Within r2SCAN, Pt substituting for Ag (next to 12 Ag) in AuAg7 (Fm-3m) (1 in 28) is found to have an energy of substitution of -0.08 eV. Within PBEsol, Nb at the Hf position in a sheet of BrHHfS (1 out of 9) is found to have an energy of substitution of 2.71 eV. Within LDA, Pb at the Al position in AgAlO4Zn2 (I-42m) (1 out of 4) (remark: doubtful: it includes the strain energy of another functional's geometry) is found to have an energy of substitution of 6.37 eV. Within rVV10, Zr at the Te position (6-fold site) in O9Te4 (R-3) (1 out of 8) is found to have an energy of substitution of -5.08 eV. Within PET-OMat-S (machine-learned potential), Ti at the Nb position in ordered Ta0.75Nb0.25Mo (P4/mmm) (1 out of 4) is found to have an energy of substitution of 0.07 eV. Pd substituting for Au (next to 10 Au and 2 Cr) in CrAu8 (I4/mmm) (1 in 24) was studied in MS-PBEl (remark: doubtful: it includes the strain energy of another functional's geometry), where its energy of substitution equals -0.35 eV. Te at the S position in berndtite (tin disulfide) (P-3m1) (1 out of 18) was studied in SevenNet-0+D3(BJ) (machine-learned potential), where its energy of substitution equals 0.50 eV. Ag at the Hf position in Hf2Si (dihafnium silicide) (I4/mcm) (1 out of 16) was studied in r2SCAN, where its energy of substitution equals 2.66 eV. Sn at the Se position in B1 magnesium selenide (1 out of 27) was studied in r2SCAN (remark: doubtful), where its energy of substitution equals 5.16 eV. Within PBEsol, Fe at the Mn position (site 2 of 2) in GaGeMn6 (P-6m2) (1 out of 18) (remark: doubtful: the cells may be in different spin or electronic states, so their differences needn't come from the stated change) is found to have an energy of substitution of -0.49 eV. Ge at the Sb position (site 2 of 2) in Al3GaP2Sb2 (Cm) (1 out of 12) was studied in PBEsol, where its energy of substitution equals 0.51 eV. P at the O position (site 1 of 2) in MoO2 (molybdenum dioxide) (R3m) (1 out of 24) was studied in TM (remark: doubtful: it includes the strain energy of another functional's geometry), where its energy of substitution equals 3.71 eV. Within r2SCAN, Sn at the Sb position (site 2 of 2) in KRbS4Sb2 (C2) (1 out of 8) is found to have an energy of substitution of 0.26 eV. S substituting for P (site 1 of 2) in Y5HfP6 (C2/m) (1 in 18) was studied in HSE06 (remark: doubtful: it includes the strain energy of another functional's geometry), where its energy of substitution equals -1.06 eV. Ge at the As position in As2Rb2Sn (Ibam) (1 out of 12) was studied in HSE06, where its energy of substitution equals 1.41 eV. Within MACE-MPA-0 (machine-learned potential), Cd at the Bi position (next to 8 Bi and 4 Sr) in ordered Sr0.5Ca0.5Bi3 (P4/mmm) (1 out of 24) is found to have an energy of substitution of 0.13 eV. Within LDA, Ti at the Sc position in ordered Sc0.5In0.5N (Pmc21) (1 out of 8) (remark: doubtful: it includes the strain energy of another functional's geometry) is found to have an energy of substitution of 1.00 eV. Within r2SCAN, C substituting for N (site 5 of 6) in TaMo7N8 (Cm) (1 in 16) is found to have an energy of substitution of 1.05 eV. In at the Ge position in F6GeK2Mn (R-3) (1 out of 4) was studied in PBEsol, where its energy of substitution equals -0.18 eV. Within r2SCAN+rVV10, S at the N position (next to 2 Hf and 4 Y) in HfN5Y4 (I4/m) (1 out of 15) is found to have an energy of substitution of 0.87 eV. Ta substituting for Zr in ZrPdNiSn (F-43m) (1 in 8) was studied in r2SCAN, where its energy of substitution equals 1.45 eV. Within r2SCAN, Sn substituting for As in Tl2BiAsTe4 (P2/m) (1 in 4) is found to have an energy of substitution of -0.69 eV. Sn at the Ti position (site 1 of 6) in CNTi2 (P3m1) (1 out of 24) was studied in r2SCAN, where its energy of substitution equals 6.64 eV. Within r2SCAN, Bi at the Se position (site 1 of 2) in BeSe2Zn (Pna21) (1 out of 16) is found to have an energy of substitution of 3.73 eV.